First-principles data

crystal & system & method & remark & log10 of the uptake rate ratio of Ru(0001) to SiO$_2$ at 150 °C & log10 of the uptake rate ratio of Ru(0001) to SiO$_2$ at 250 °C \\
\hline
Ru(0001) (clean) vs. a-SiO$_2$ (4.1 OH nm⁻²) & initial uptake of (2,4-dimethylpentadienyl)(ethylcyclopentadienyl)ruthenium after the inhibitor acetic acid (100 Pa; a full layer wherever it stays), precursor at 10 Pa & transition-state theory on r2SCAN+rVV10 (no better than guessing on published processes) & this method missed its lab check on sticking probabilities; first steps on ideal surfaces, not a film's selectivity; one patch of a glass that a learned potential made; the slab has a lower form; this approach missed its lab check on selectivity; uptake on Ru(0001) is rough; uptake on SiO2 is rough & -22.9 & -18.4 \\